{"formula": "CsRb3H4Se4", "sg": "P1", "case": "-3% uniaxial strain along [100], other dimensions held", "xc": "PET-OMat-S (machine-learned potential)", "energy relative to the unstrained cell [meV/atom]": 2.367, "uniaxial stress, positive in tension [GPa]": -0.845}
{"formula": "Nb₄Rh₄Bi₃Sb", "sg": "P-43m", "xc": "DFT-LDA", "remark": "doubtful", "formation energy [eV/atom]": -0.06}